DFT results

crystal & symmetry & method & remark & result \\
\hline
CaHfN$_{2}$ & No. 129 & PET-OMat-S (machine-learned potential) & - & elastic constant C44 33.48 GPa; Poisson's ratio (Hill average) 0.381 \\
BaIn$_{6}$Pb$_{2}$ & No. 123 & PET-OMAD-S (machine-learned potential) & doubtful: it relaxed to a cell whose proportions differ from the given one's by over 8% & elastic constant C44 4.21 GPa; Poisson's ratio (Hill average) 0.428; longitudinal speed of sound in a polycrystal 2.298 km/s; transverse speed of sound in a polycrystal 0.814 km/s; elastic Debye temperature 88.86 K \\
Li4HF3 & Pm-3m & WC & - & elastic constant C44 59.05 GPa; Poisson's ratio (Hill average) 0.175; longitudinal speed of sound in a polycrystal 7.747 km/s; transverse speed of sound in a polycrystal 4.863 km/s; elastic Debye temperature 791.1 K \\
RbTlZn$_{2}$P$_{2}$ & No. 164 & PET-OMat-S (machine-learned potential) & - & elastic constant C44 12.89 GPa; Poisson's ratio (Hill average) 0.261; longitudinal speed of sound in a polycrystal 3.498 km/s; transverse speed of sound in a polycrystal 1.989 km/s; elastic Debye temperature 223.1 K \\
BeCd$_{2}$HgS$_{4}$ & No. 121 & PET-OMat-S (machine-learned potential) & - & elastic constant C44 32.99 GPa; Poisson's ratio (Hill average) 0.320; longitudinal speed of sound in a polycrystal 4.265 km/s; transverse speed of sound in a polycrystal 2.197 km/s; elastic Debye temperature 258.6 K \\
Ta5Mo3 & P4/mmm & EAM (force field) & - & elastic constant C44 94.25 GPa; highest zone-centre vibration of the computed cell 227.0 cm⁻¹; Poisson's ratio (Hill average) 0.329; longitudinal speed of sound in a polycrystal 4.675 km/s; transverse speed of sound in a polycrystal 2.361 km/s; elastic Debye temperature 306.3 K \\
CoMn & No. 164 & PET-OMat-S (machine-learned potential) & - & elastic constant C44 75.97 GPa; Poisson's ratio (Hill average) 0.178; longitudinal speed of sound in a polycrystal 5.112 km/s; transverse speed of sound in a polycrystal 3.198 km/s; elastic Debye temperature 461.3 K \\
Ca$_{5}$PdCu$_{4}$ & No. 123 & PET-OMAD-S (machine-learned potential) & - & elastic constant C44 24.77 GPa; Poisson's ratio (Hill average) 0.296; longitudinal speed of sound in a polycrystal 4.098 km/s; transverse speed of sound in a polycrystal 2.207 km/s; elastic Debye temperature 264.7 K \\